Computed values

## Si dangling bond (backed by two Si and one Ge) with N in place of the Si near the interface of SiO2 on Si0.5Ge0.5(001) strained to Si, Si₀.₅Ge₀.₅ side of interface 2, d = 0.8 Å
HISS results
remark: one site in one model; one charge is only metastable; the same calculation in HSE06 missed its lab check
transition level above valence band of Si0.5Ge0.5 (0/-1): 1.20 eV
transition level above valence band of Si0.5Ge0.5 (-1/-2): 1.15 eV